SnGd2O2Cl4 (P-3m1)
functional: r2SCAN+rVV10, calibrated
IS (119Sn): 4.41 mm/s

KIBr2Cl2 (I4cm)
functional: G₀W₀@r2SCAN (with r2SCAN's spin-orbit coupling added)
calculated minimum direct band gap (G0W0+SOC): 3.94 eV
calculated difference between the direct and fundamental band gaps (G0W0+SOC): 0.01 eV

matlockite (PbClF)
functional: r2SCAN, of the electrons alone, at long wavelengths
Δn: 0.124
refractive index (RI): 2.083
observed: refractive index 2.1 (matlockite, at 589 nm)

BiCoTh (F-43m)
functional: r2SCAN meta-GGA
magnetic moment: 0.0 μB/atom

CrInO3 (R-3)
functional: r2SCAN+U
remark: the magnetic order is undecided
magnetic moment: 0.6 μB/atom

Sc2O3 (R-3c)
functional: r2SCAN, of the electrons alone, at long wavelengths
Δn: 0.075
refractive index (RI): 2.096
observed: Sc2O3 (Ia-3): refractive index 1.88 (at 550 nm)

SrMg4Ga3 (P4/mmm)
functional: DFT (PBEsol)
crystal density: 3.56 g cm⁻³
N(EF): 0.38 per eV per atom

Tl2I4O3 (Cm), no spin
functional: r2SCAN+rVV10
modulus of rigidity: 7.2 GPa
Young modulus: 18.9 GPa